With ωB97M-V//ωB97X-D3(BJ), we obtain for the gas-phase ion-pair formation e⁻ + TaF5(OMe2) → TaF4(OMe2)⁺ + F⁻ + e⁻ (remark: not checked against measurements) a 0 K thermochemical threshold energy of 9.24 eV.
With harmonic transition-state theory on rev-vdW-DF2, we obtain for N2H4(a) → NH2NH(a) + H(a) on the Rh(111) surface with a preadsorbed chlorine density of 6.0 atoms/nm² (slab area 1.01 × 10⁻¹⁴ cm² per cell) (remark: this method missed its lab check on clean surfaces' barriers) a log₁₀ of the forward rate constant kf (s⁻¹) at 200 °C of 2.7, a log₁₀ of the forward rate constant kf (s⁻¹) at 300 °C of 4.6, a log₁₀ of the forward rate constant kf (s⁻¹) at 400 °C of 6.0 and a base-10 logarithm of the per-site reverse rate constant in s⁻¹ at 300 °C and unit coverages of 5.8.
Calculations on MoO2Cl2 adsorbed on a full inhibitor layer of trimethoxy(propyl)silane (bound by Si(nPr)(OMe)3 + H* → SiC5H13O2* + CH4O; 2.5 per nm²), less one molecule per cell, on amorphous HfO2 surface with an OH density of 6.7 nm⁻² (A = 1.19 nm², P = 10 Pa) with transition-state theory on rev-vdW-DF2//r²SCAN+rVV10 (remark: not checked against measurements; one patch of a glass that a learned potential made; with estimated vibrations) yield a log10(θ) at adsorption-desorption equilibrium for the intact molecule, 400 °C, reactions ignored of -3.5.
With ωB97M(2)//PBE0-D3(BJ), we obtain for the gas-phase reaction [Be(NEtMe)2]2 → 2 Be(NEtMe)2 (remark: not checked against measurements) a dissociation enthalpy at 298 K of 220.1 kJ/mol.
Calculations on the reaction MoO2Cl2(g) + H2(g) → Mo(s) + O2(g) + 2 HCl(g) with rev-vdW-DF2 (remark: this method missed its lab check, putting depositions too far uphill) yield a ΔE_rxn (electronic) of 5.36 eV, a reaction free energy ΔG(T = 200 °C, pi = 1 bar for each gas) of 4.70 eV, a reaction free energy ΔG(T = 300 °C, pi = 1 bar for each gas) of 4.57 eV and a reaction free energy ΔG(T = 400 °C, pi = 1 bar for each gas) of 4.43 eV.
Calculations on Zn/Ti co-substituted wurtzite AlN with cation-site fractions of 8.33% Zn and 8.33% Ti ((0001) film, εxx = εyy = -1%, single SQS cell (Al40Zn4Ti4N48)) with r²SCAN+rVV10 (remark: not checked against measurements) yield a longitudinal wave velocity along the c axis at constant electric displacement of 10.26 km/s.
With ωB97X-D3(BJ), we obtain for gaseous P(tBu)⁻ (doublet, anion of: (tert-butyl)phosphorus) a distance between the central P atom and a coordinating C atom of 1.899 angstrom.
Calculations on the reaction SiH4(g) + H* → SiH3* + H2(g) (exchange with a surface group; the molecule's Si atom gives one of its own H atoms to the leaving group, and takes the surface's) at a surface C atom on 4H-SiC(000-1) with an adlayer of H (simulation box cross-sectional area: 0.98 nm2) with HSE06-D3(BJ)//r²SCAN+rVV10 with a CCSD(T) cluster correction (remark: not checked against measurements) yield an E_ads before reaction (negative = bound) of -0.21 eV, a reaction energy with reactants and products at infinite separation of -0.30 eV, a ΔE (separated reactants → adsorbed products, before desorption) of -0.36 eV and an energy required to desorb the gaseous product of 0.06 eV.
Calculations on Si in place of Hf at the 180° domain wall on (010) in polar orthorhombic (Pca21) Hf0.5Zr0.5O2 (with the tetragonal pattern kept and the polar layers in register, cations ordered in planes that alternate along c, at -2% biaxial strain across the polar axis, charge 0, defect at (0, 0, 0) of the non-polar parent's cell, one defect per 53 Å² of wall, wall moving with oxygen staying in its cation tetrahedron) with LDA on r²SCAN+rVV10 geometries (remark: not checked against measurements; the wall slides freely from some places; corrected for a drift in the clean cell's energy) yield an Ea for the wall step through the defect, easier direction of 0.100 eV, an activation energy of the single wall step that crosses the defect, taken in the harder direction of 0.366 eV, a maximum cumulative energy rise as the domain wall passes the defect, easier direction of 0.869 eV and an overall barrier to wall passage through the defect, higher-barrier direction of 0.875 eV.
Calculations on a Ru dopant on an Al site in B3 aluminum antimonide with r²SCAN+rVV10 with HSE06 band edges yield an E_ZPL (electron capture, initial charge +1) of 1.06 eV.
Calculations on Be/Ge co-substituted wurtzite AlN with cation-site fractions of 4.17% Be and 4.17% Ge (zero stress, single Al44Be2Ge2N48 SQS, monodomain state) with r²SCAN+rVV10 yield an e33 (clamped-ion) of -0.45 C/m², an internal-strain contribution to the piezoelectric constant e33 of 1.89 C/m² and a frozen-ion elastic constant C33 of 478 GPa.
With r²SCAN+rVV10, we obtain for a free-standing (-111) film of 6 cation layers cut from monoclinic (P21/c) ZrO2 (2×1 cell, bare) (remark: the same calculation in HSE06 missed its lab check; the k-mesh can miss a band edge) an ionization energy (IE) from the bulk VBM to the mean vacuum level of the two faces of 7.17 eV.
With rev-vdW-DF2, we obtain for an adlayer of atomic N on Si-terminated ZrSi2(021) (axes c < a < b) (0.92 nm² cell) (remark: not checked against measurements; the surface itself rearranges; lies above a mixture of thinner and denser layers in rev-vdW-DF2; may be far too high, as forms that rebuild the surface were set aside) an average formation energy per adsorbed species at 13.1 per square nanometre, relative to N2 in the gas phase of -0.98 eV.
Calculations on an O atom (bonded to 1 In and 3 Zn; to 2 In and 2 Zn without the defect; 2.93 Å from the defect) at interstitial H (charge -1; as H on metal; nearest metals Zn at 1.7 Å, Zn at 1.7 Å, In at 3.0 Å, In at 3.2 Å and Ga at 3.3 Å) in In-Ga-Zn oxide (amorphous, 3:1:2 metal atomic ratio) with DFT-r2SCAN (remark: such values missed their lab check; a learned potential made the glass; the structure isn't a minimum in HSE06; usually not the lowest form at this charge; includes a lasting rearrangement of the glass) yield a ¹⁷O NMR quadrupolar coupling parameter C_Q of 3.16 MHz and a ηQ of 0.76.
With r²SCAN on r²SCAN+rVV10 geometries, we obtain for a C atom (bonded to 2 H and 2 C; one of 2 alike) of intact adsorbed tricarbonyl(1,3-cyclohexadiene)ruthenium on 0.25 ML O(hcp)/Ru(0001)-(2×2) (adsorption density 0.99 nm⁻²) a C Bader charge (ground state) of 0.04 e, a q_Bader(C) with the core hole (hole charge included) of -1.06 e and a Bader electrons gained by the adsorbate upon core-hole creation (overestimates the charge transfer) of 0.75.
With DFT-r2SCAN, we obtain for an O atom (bonded to 1 In and 2 Ga; 2.97 Å from the defect) at an O vacancy (charge +2; the missing O was bonded to 2 Ga and 1 Zn; nearest metals Zn at 1.7 Å, Ga at 2.6 Å, Ga at 2.8 Å, Ga at 3.6 Å and Ga at 3.7 Å) in InGaZnO4 (amorphous, low density, 5.24 g/cm³) (remark: not checked against measurements; a learned potential made the glass; includes a lasting rearrangement of the glass; without the cell's charged background, about 0.2 eV higher per unit of positive charge; with the core hole its sign may differ) an O 1s binding energy shift in the initial-state approximation, relative to the O mean in the pristine film of 0.57 eV and an O 1s BE shift (initial state only, same atom, defective minus pristine) of 0.28 eV.
Calculations on wurtzite GaN with 16.7% B on the cation sublattice ((0001) film, εxx = εyy = -1%, single SQS cell (Ga40B8N48), single ferroelectric domain) with DFT (LDA) (remark: not checked against measurements) yield a stiffness tensor element c11 of 431 GPa, a stiffness tensor element c12 of 163 GPa, a stiffness tensor element c13 of 108 GPa, a stiffness tensor element c33 of 399 GPa and a stiffness tensor element c44 of 108 GPa.
Calculations on the fifth transition state in the aqueous cleavage of the Ge-O bond of GeF3-OSiH3 (a cluster model of SiGe's oxide) by HF (3 further explicit waters, etchant at 1 mol/L, associative path; at this point: Ge-O breaks) with B3LYP-D4/C-PCM yield a Ge–O_LG distance (LG: leaving group) of 2.980 angstrom and a modulus of the imaginary frequency ωi of 65 cm-1.
With r²SCAN+rVV10 on rescaled rev-vdW-DF2 geometries, we obtain for substitutional Sb on one Al site 1.1 Å below the Al-terminated Al3Ti(110) surface (remark: the same calculation in rev-vdW-DF2 missed its lab check on pure metals) a ΔE_sub (Sb from SbH3(g) − 3/2 H2(g), Al to Al(s)) of -1.43 eV and an energy of the impurity at this site relative to the same kind of site 4.0 Å deep (negative means more stable here) of -0.62 eV.
Calculations on a Si atom (in F3Si; bonded to 3 F, and to O and F of the surface) of reacted SiF4 (split into F3Si (on Al, F and O) and F (on Al)) on amorphous Al2O3 with 7.2 F per nm² (coverage 0.90 per nm²) with r²SCAN+rVV10 (remark: one small patch, and a learned potential made the glass; the surface is metastable, as it has a lower form; other products may be lower) yield a shortest Si-F bond distance of 1.56 angstrom, a distance from Si to its farthest bonded F neighbor of 1.67 angstrom, a Si–O bond length to the surface of 1.66 angstrom, a Si–F bond length to the surface of 2.01 angstrom and a height above the topmost non-hydrogen atom of the adsorbate-free surface of -0.7 angstrom.
Calculations on Pt in an interstitial position in alpha-quartz silica (lowest-energy configuration for each charge state) with DFT-HSE06 (remark: energies and stresses disagree on it; not checked against measurements) yield a rate of change with pressure of ET − EV for the (+2/+1) level of 46 meV/GPa and a ∂(E_CBM − ε(+2/+1))/∂P of 59 meV/GPa.
With ωB97M-V//r²SCAN+rVV10, we obtain for Hf(NMe2)4 adsorbed on hydroxylated anatase TiO2(001), with 4.7 terminal OH per nm² (coverage 0.78 per nm², intact) (remark: not checked against measurements; the real surface's reconstruction is left out; at best metastable, as a reacted form is lower in r2SCAN+rVV10) an Ead (negative values indicate attraction to the surface) of -2.27 eV.
Calculations on the gas-phase conversion of Co(CH2CHCH2)(CO)3 to Co(SiH3)(CO)3 via silylation by SiH4 with release of CH3CHCH2 with transition-state theory with Eckart tunneling on ωB97M-V//ωB97X-D3(BJ) (remark: not checked against measurements; part of the path wasn't followed, so the barrier may be higher) yield a log₁₀[k∞(100 °C)/(cm³ molec⁻¹ s⁻¹)] of -26.4, a log₁₀[k∞(200 °C)/(cm³ molec⁻¹ s⁻¹)] of -23.6, a log₁₀[k∞(300 °C)/(cm³ molec⁻¹ s⁻¹)] of -21.7 and a log₁₀[k∞(400 °C)/(cm³ molec⁻¹ s⁻¹)] of -20.3.
Calculations on Sr/Ti co-substituted wurtzite AlN with cation-site fractions of 8.33% Sr and 8.33% Ti (zero pressure, one Al40Sr4Ti4N48 SQS) with DFT-PBEsol (remark: not checked against measurements) yield an a lattice parameter of 3.199 angstrom and a lattice constant c of 5.062 angstrom.
With DFT-r2SCAN, we obtain for the 180° DW on (11-20) in wurtzite-type GaN (a-plane (armchair) inversion domain boundary, +4% basal-plane biaxial strain) (remark: not checked against measurements) a domain wall energy per unit area of 291.2 mJ/m², a barrier to domain-wall propagation by one step, whole wall moving together of 242.5 mJ/m² and a ΔP between the adjacent domains of 240.2 μC/cm2.
Calculations on CF on bare NiSi(010), Miller indices referred to the Pnma cell with b as the short axis (molecular adsorption, coverage 0.89 nm⁻²) with r²SCAN+rVV10 (remark: not checked against measurements; the thin slab distorts; the surface is metastable, as it has a lower form; a bond of the surface opens) yield an Ead (negative values indicate attraction to the surface) of -4.48 eV.
With r²SCAN ΔSCF on r²SCAN+rVV10 geometries, we obtain for an N atom (in C2H6N; bonded to 2 C, and to Ir of the surface) of reacted Sn(NMe2)4 (split into C6H18N3Sn (on Ir) and C2H6N (on Ir)) on clean Ir(111) (adsorption density 0.98 nm⁻²) (remark: not checked against measurements; other products may be lower) a N 1s BE shift vs. N bonded to 2 C and Sn in Sn(NMe2)4(g) (WF of adsorbate-free surface added) of -0.39 eV, an initial-state contribution to the N 1s core-level shift relative to N bonded to 2 C and Sn in gas-phase Sn(NMe2)4, after adding the work function of the adsorbate-free surface of 2.96 eV and a final-state (screening) part of the N 1s shift (relative to N bonded to 2 C and Sn in gaseous Sn(NMe2)4, after adding the adsorbate-free surface's work function) of -3.35 eV.
With DFT-r2SCAN, we obtain for an O atom (bonded to 3 In at 2.01 to 2.14 Å) in In-Ga-Zn oxide (amorphous, 10:1:1 metal atomic ratio) (defect-free quenched configuration #4) (remark: such values missed their lab check; a learned potential made the glass) a ¹⁷O NMR quadrupolar coupling parameter C_Q of 3.79 MHz and a ηQ of 0.35.
Calculations on an O vacancy with added H near the interface of amorphous SiO2 on amorphous InGaZnO4 (model 2) (3.2 Å into the amorphous InGaZnO4 from interface 1) with HISS (remark: one site in one model; shallow levels aren't counted; the passivant doesn't stay bonded at the defect; includes a wider rearrangement of the stack) yield a stable charge state q at EF = EV (amorphous InGaZnO4) of 3 e and a stable charge state at the CBM of amorphous InGaZnO4 of 1 e.
Calculations on atomic Ti adsorbed on Si-terminated C54-TiSi2(111) precovered with 2.2 Ti(Cp) per nm² (slab area 1.82 × 10⁻¹⁴ cm² per cell) with rev-vdW-DF2 (remark: this method missed its lab check on clean surfaces; the program warned about an electronic state; the clean surface's cell may differ in width) yield a change in E_ads with respect to the pristine surface (positive = less strongly bound) of 0.34 eV.
With DFT-r2SCAN, we obtain for hexagonal CaPt5 (P6/mmm, No. 191) (remark: not checked against measurements) a fraction of the Fermi surface area on open sheets of 58 % and a closed hole pocket share of the Fermi surface area of 40 %.
Calculations on Mo(CO)6 adsorbed on β-Si3N4(0001) with a mixed termination of Si-H at 6.0 nm⁻² and NH at 6.0 nm⁻² (A = 1.50 nm², P = 10 Pa) with transition-state theory on rev-vdW-DF2//r²SCAN+rVV10 (remark: not checked against measurements) yield a log10(θ) at adsorption-desorption equilibrium for the intact molecule, 250 °C, reactions ignored of -9.8.